Task: estimate the DFT (r2SCAN) result for Cr1 Pt2 Rh9 (space group P4/mmm, no. 123).
Answer: density of states at the Fermi level 1.20 per eV per atom

Q: What does r2SCAN+rVV10 shifted to the HSE06 gap give for Al1 Na3 Te3 (space group P2₁/c, no. 14)?
A: The direct absorption edge (α = 1 μm⁻¹) is 3.14 eV, the computed absorption onset relative to the band gap is 0.27 eV, the direct absorption edge (α = 10 μm⁻¹) is 3.62 eV, the direct absorption coefficient at 589 nm is 0.00 per μm and the limiting efficiency of a 0.5-micrometre-thick solar cell based on the direct absorption spectrum is 3.1 %.

Task: estimate the DFT (r2SCAN) result for Ge1 Pd1 Sc2 (space group P2₁/m, no. 11).
Answer: Ge 4p orbital occupancy per atom 3.5 and occupied Ge 4p band center relative to the Fermi level -2.62 eV

Task: estimate the r2SCAN+SOC result for C₂₀H₂₄Cl₄N₆Zn₂ (space group P1̄, no. 2).
Answer: r2SCAN E_g w/ SOC 2.94 eV

Q: What does r2SCAN+U+rVV10 give for Br6 Cr1 Li2 Tl1 (space group R3, no. 146)?
A: The Cr magnetic moment is 2.92 Bohr magnetons.

Task: estimate the DFT (r2SCAN) result for Al1 Y1 Zn1 (space group P6₃/mmc, no. 194).
Answer: wavelength of the dip in reflectivity 480 nm and reflectance at the dip minimum 31 %

Q: What does DFT (r2SCAN) give for Co5 Mn1 Zn2 (space group I4/mmm, no. 139)?
A: The avg. Bader vol. (Mn) is 10.4 Å³, the avg. Bader vol. (Co) is 11.9 Å³ and the avg. Bader vol. (Zn) is 11.8 Å³.

Task: estimate the r2SCAN+rVV10 shifted to the HSE06 gap result for Al1 Bi1 K2 Te4 (space group I4̄2m, no. 121).
Answer: static refractive index n(0) 2.88, electronic contribution to the dielectric constant 8.31, refractive index at 589 nm 3.44, long-wavelength Δn 0.532, birefringence at 589 nm 0.576 and direct absorption edge (α = 1 μm⁻¹) 1.86 eV

Task: estimate the r2SCAN shifted to the HSE06 gap+SOC result for Li2 Pb1 Se4 Si1 (space group Cm, no. 8).
Answer: refractive index at 52° from [001] at a wavelength of 589 nm 3.24, refractive index at 589 nm for light polarized along b 3.35 and refractive index at 589 nm in a direction 12° from the a axis 3.40

Q: What does DFT (r2SCAN) give for LaInO3 (space group R-3c)?
A: The first-order pressure coefficient of the electronic gap is 43.4 meV/GPa, the computed ∂E_g/∂(ln V) is -6.54 eV, the computed change in the smallest direct energy gap per unit volumetric strain is -6.54 eV and the bulk modulus is 151 GPa.

Q: What does DFT (r2SCAN) give for TaSb2 (space group C2/m)?
A: The optical dielectric constant (real part, 633 nm) is 18 and the ε_2 at 633 nm is 19.

Q: What does r2SCAN+U give for Cr1 Mn3 O6 (space group R3̄, no. 148)?
A: The C15 is -6.6 GPa.

Task: estimate the DFT (r2SCAN) result for Pd6InGe (space group P4/mmm).
Answer: nearest-neighbour bond length d(Pd–Ge) 2.73 Å, shortest Pd–Pd bond length 2.73 Å and nearest-neighbour bond length d(Pd–In) 2.80 Å

Q: What does r2SCAN+rVV10 give for KC₂O₄N₅·2H₂O (space group P1, no. 1)?
A: The avg. Bader vol. (K) is 20.1 Å³, the avg. Bader vol. (C) is 5.9 Å³, the avg. Bader vol. (O) is 17.0 Å³, the avg. Bader vol. (N) is 11.0 Å³ and the avg. Bader vol. (H) is 2.0 Å³.

Task: estimate the DFT (r2SCAN) result for Ag2 Cl6 K1 Y1 (space group R3, no. 146).
Answer: E_g (r2SCAN, no SOC) 3.09 eV

Q: What does hybrid DFT (HSE06) give for TaC₁₀N₂H₁₀Cl₄ (space group C2/m, no. 12)?
A: The computed minimum direct energy gap is 1.50 eV.

Q: What does r2SCAN+rVV10 give for Br6 Cs1 Hf1 Na1 (space group P3̄1c, no. 163)?
A: The average QTAIM charge of Cs is 0.88 e, the average QTAIM charge of Na is 0.87 e, the average QTAIM charge of Hf is 2.35 e and the average QTAIM charge of Br is -0.68 e.

Task: estimate the DFT (r2SCAN) result for CaIrGe2Si (space group I4mm).
Answer: absolute value of the nuclear quadrupole coupling constant of germanium 72.3 MHz, highest ν_NQR(Ge) 12.0 MHz, V_zz(Si) -4.80 ×10²¹ V/m² and asymmetry parameter η of the Si EFG tensor 0.00

Q: What does r2SCAN+rVV10 give for AgSbTe (space group C2/m)?
A: The avg. Bader vol. (Ag) is 21.1 Å³, the avg. Bader vol. (Sb) is 27.0 Å³ and the avg. Bader vol. (Te) is 31.8 Å³.

Q: What does r2SCAN+U give for Co1 O12 Ru2 Sr6 (space group C2/m, no. 12)?
A: The net magnetic moment μ is 0.00 μ_B/atom.

Task: estimate the DFT (r2SCAN) result for ordered CaIn₀.₇₅Al₀.₂₅ (space group P4/mmm, no. 123).
Answer: R(450 nm) 60 %, R(550 nm) 54 %, R(633 nm) 66 % and R(650 nm) 66 %

Task: estimate the DFT (r2SCAN) result for Ca1 Pd2 Sn1 (space group Pmmn, no. 59).
Answer: cell volume per atom 21.2 Å^3/atom

Q: What does DFT (r2SCAN) give for Ir5 Mn1 Rh2 (space group I4/mmm, no. 139)?
A: The net magnetic moment μ is 0.25 μ_B/atom.

Q: What does DFT (r2SCAN) give for W2Fe3Pt4 (space group C2/m)?
A: The unsigned on-site spin magnetic moment (W, w/ SOC) is 0.57 Bohr magnetons and the total spin moment (SOC included) is 7.11 μB per formula unit.